| Crystal | Space group | Case | Method | Remark | Result |
|---|---|---|---|---|---|
| La5Sn3Cl | #193 | Br-on-Cl substitution, site fraction 1/4 | DFT-r2SCAN | - | electronic density of states near the Fermi level (within about 0.4 eV) 0.750 states/eV per atom |
| Ga6AlN7 | Cm | - | DFT-r2SCAN | - | cell length a 13.80 Å; b lattice parameter 3.168 Å; lattice parameter c 7.758 Å |
| Zr3TiSeTe7 | P3m1 | neutral Te vacancy (site 4 of 7), 36-atom cell | HSE12 | - | electronic density of states near the Fermi level (within about 0.4 eV) 0.324 states/eV per atom |
| Cd3SnPb2As3Sb3 | Cm | - | rev-vdW-DF2 | - | calculated energy band gap 0.00 eV |
| mercury polonide (HgPo) | #152 | Ga-on-Hg substitution, site fraction 1/12 | DFT-HSE06 | - | calculated largest gap near E_F 0.212 eV; calculated E_gap (HOMO-LUMO) 0.000 eV |
| Pd2In | Pnma | (001) surface, 4.1 Å film | r2SCAN+rVV10 | - | electronic density of states near the Fermi level (within about 0.2 eV) 0.510 states/eV per atom |
| ZrTaCoSi2 | #119 | - | DFT-r2SCAN | - | electronic density of states near the Fermi level (within about 0.2 eV) 0.484 states/eV per atom; spin polarization near the Fermi level 5.32 %; G_Hill 64.38 GPa; Young's modulus E in the Hill approximation 171.1 GPa; single-crystal elastic constant C11 219.0 GPa; single-crystal elastic constant C12 139.0 GPa |
| (1 1 0)-oriented Sc3BC3 surface | #123 | 7.0 Å thick | DFT (LDA) | - | electronic density of states near the Fermi level (within about 0.2 eV) 0.207 states/eV per atom |
| Y3Sb2S | P-3m1 | (10-10) surface, 7.2 Å film | DFT-r2SCAN | - | electronic density of states near the Fermi level (within about 0.2 eV) 0.707 states/eV per atom |
| Co6GaAl5 | Cmmm | neutral Co vacancy (next to 6 Al and 2 Ga), 36-atom cell | r2SCAN-L | doubtful: the average over energy may be far from the value at the Fermi level itself, and can even change the other way | electronic density of states near the Fermi level (within about 0.4 eV) 0.431 states/eV per atom |
| Hf4TiS10 | P-3m1 | Nb substituting for Ti, 1 in 4 | rVV10 | doubtful | net spin magnetic moment per cell 1 μB; largest local magnetic moment (spin contribution) 0.373 μB |
| potassium tin tribromide (KSnBr3) | #63 | (1 0 0) face, 4.3 Å thick | DFT (LDA) | - | calculated E_g (direct) 2.488 eV |
| MgPt5P | #123 | Sb-on-P substitution, site fraction 1/4 | DFT-HSE06 | doubtful: it includes the strain energy of another functional's geometry | substitution energy 1.50 eV |
| alpha-VIr | Cmmm | (100) surface, 5.8 Å film | HSE12s | doubtful: it includes the strain energy of another functional's geometry | surface formation energy 3.54 J/m^2 |
| Ge4Si3C3 | #8 | neutral Ge vacancy (next to 1 Ge and 3 Si), 30-atom supercell, referenced to the pure elements | DFT-HSE06 | doubtful: it includes the strain energy of another functional's geometry | defect formation energy -0.66 eV |
| hcp Ba | P63/mmc | (0001) surface, 7.1 Å film | DFT-r2SCAN | - | ⟨d_NN⟩ 4.387 Å; z_max − z_min of the slab's atomic positions 3.531 Å; minimum interatomic distance 4.387 Å |
| AgH4WNS4 | I-4 | As substituting for N, 1 in 4 | rev-vdW-DF2 | - | median optical excitation energy 4.531 eV |
| (11-20)-oriented NaCu4S4 surface | #164 | 3.8 Å thick | DFT-r2SCAN | - | surface formation energy 0.44 J/m^2 |
| Pt4Ni5 | #12 | - | DFT-PBEsol | - | magnetization M 0.52 μB/atom |
| FrGaP | Immm | neutral Ga-on-P antisite, 30-atom cell, from the pure elements | DFT-PBEsol | - | defect formation energy 1.50 eV |
| (0 1 0)-oriented PbSnSSe surface | #8 | 8.5 Å thick | HISS | - | CBM depth below vacuum 4.01 eV |
| WRu3Si2 | #123 | - | DFT-HSE06 | - | electronic density of states near the Fermi level (within about 0.4 eV) 0.278 states/eV per atom; G_Hill 139.7 GPa; Young's modulus E in the Hill approximation 364.9 GPa; single-crystal elastic constant C11 607.9 GPa; single-crystal elastic constant C12 135.7 GPa; single-crystal elastic constant C13 204.5 GPa |
| (0 0 1)-oriented CoPd2Ni5 surface | #71 | 22.5 Å thick | DFT-r2SCAN | - | ⟨d_NN⟩ 2.458 Å; z_max − z_min of the slab's atomic positions 21.84 Å; minimum interatomic distance 2.419 Å |
| CuMoO4 | Cmcm | (110) surface, 9.6 Å film | DFT-PBEsol | - | surface formation energy 1.98 J/m^2 |
| TiPtCu4 | #216 | Hf-on-Ti substitution, site fraction 1/4 | DFT-r2SCAN | - | electronic density of states near the Fermi level (within about 0.4 eV) 0.457 states/eV per atom |
| (1 0 0)-oriented PoGa2Se4 surface | #87 | 11.3 Å thick | N12-SX | - | calculated E_g (direct) 2.040 eV |
| SrH4O2Cl2 | #15 | S-on-Cl substitution, site fraction 1/8 | r2SCAN+D3(BJ) | - | substitution energy 3.26 eV |
| Rb2AgTaS4 | Fddd | (010) surface, 6.8 Å film | HSEsol | doubtful: it includes the strain energy of another functional's geometry | surface formation energy 0.16 J/m^2 |
| (11-20)-oriented AgCrTe2 surface | #166 | 3.9 Å thick | DFT-HSE06 | - | vacuum work function 5.53 eV |
| Ga2Al4N5P | P3m1 | neutral Al vacancy (site 3 of 4), 36-atom cell | vdW-DF2 | - | electronic density of states near the Fermi level (within about 0.4 eV) 0.168 states/eV per atom |
| double perovskite strontium aluminum niobate | - | Ge-on-Al substitution, site fraction 1/4 | optB88-vdW | - | substitution energy 5.70 eV |
| La2Ni4AuSb3 | #115 | Ag-on-Au substitution, site fraction 1/4 | DFT-HSE06 | - | substitution energy 0.38 eV |